First-principles data

Calculations on tetragonal lithium calcium antimonide (LiCaSb2) (space group P4/nmm) (element: Sb) with DFT-r2SCAN yield a mean Sb 3d5/2 core-level shift due to screening of -0.17 eV.